baddeleyite-type hafnium(IV) oxide, Ca–W complex (Ca_Hf–W_Hf), charge -2, spin 1, about C1 symmetry, nucleus: Hf with 7 O at 2.05 to 2.23 Å, 3.41 Å from the atom with the most spin by HSE06 => ∫(ρ↑ − ρ↓) dV over the atom's Voronoi cell 0.003 electrons, N_d↑ − N_d↓ in the atom's PAW sphere 0.002 electrons